* CrRh2Au (space group P4/mmm, tetragonal): r2SCAN+SOC orbital moments (spins along c, Cr) 0.001 μB, orbital moments (spins along a, Cr) 0.024 μB